Simulation summary

According to r2SCAN, In2Al3Sb5 in Imm2 has a m_e* of 0.07 mₑ.